Calculated properties

tetragonal Ti2Ge (space group I4/mcm, #140) was studied in HSE06, where its calculated band gap E_g equals 0.0 eV.